Simulation summary

TASK run on interstitial C near the nitrided SiO2/4H-SiC(11-20) interface, 7.3 Å into 4H-SiC from interface 2, bonded to 1 C + 2 Si at charge +2 and to 1 C + 3 Si at charge -2 (remark: one site in one model; the same calculation in HSE06 missed its lab check) finished: trap energy ET − EV for the +2/+1 transition, with EV of 4H-SiC = 0.78 eV, trap energy ET − EV for the +1/0 transition, with EV of 4H-SiC = 1.27 eV, trap energy ET − EV for the 0/-1 transition, with EV of 4H-SiC = 2.25 eV, trap energy ET − EV for the -1/-2 transition, with EV of 4H-SiC = 2.51 eV